Compound, System, Theory, Sn–Ge interatomic distance [Å], Center-to-ligand Sn-Cl separation [Å], Cl–Sn–Cl interatomic angle [deg], Chlorine–tin–germanium angle [deg]
gaseous Sn(GeH3)Cl3, name: trichloro(germyl)tin, ωB97X-D3(BJ), 2.559, 2.304, 106, 113